HSE06 with spin–orbit coupling gives holes in calcium-ferrite-type CaGa2O4 in Pnma a Seebeck coefficient at 600 K (doping 1e+18 per cm³) of 820 μV/K, a Seebeck coefficient at 600 K (doping 1e+19 per cm³) of 622 μV/K, a Seebeck coefficient at 600 K (doping 1e+20 per cm³) of 424 μV/K and a Seebeck coefficient at 600 K (doping 1e+21 per cm³) of 227 μV/K.
DFT-r2SCAN predicts that SrLa₂S₂F₄ in I4/mmm (at a temperature of 300 K) has a lattice thermal conductivity within one 100 nm grain (a) of 3.1 W/(m K), a lattice thermal conductivity within one 100 nm grain (b) of 3.1 W/(m K) and a lattice thermal conductivity within one 100 nm grain (c) of 2.3 W/(m K).